DFT results

Task: estimate the DFT-PBEsol result for LuMgPO (R3̄m).
Answer: single-crystal elastic constant C13 59.87 GPa, single-crystal elastic constant C33 155.0 GPa, single-crystal elastic constant C44 71.98 GPa, Voigt-Reuss-Hill Poisson ratio ν_VRH 0.263, polycrystalline longitudinal sound velocity 5.200 km/s and v_t (polycrystal) 2.950 km/s

Q: What does DFT-PBEsol give for Y₂InO (R3̄m)?
A: The single-crystal elastic constant C13 is 59.92 GPa, the single-crystal elastic constant C33 is 158.5 GPa, the single-crystal elastic constant C44 is 61.41 GPa, the Drude ħω_p (rms average over x, y and z) is 3.948 eV, the basal-plane Drude plasma energy ħω_p is 4.495 eV and the Drude plasma frequency for light polarized along c is 2.520 eV.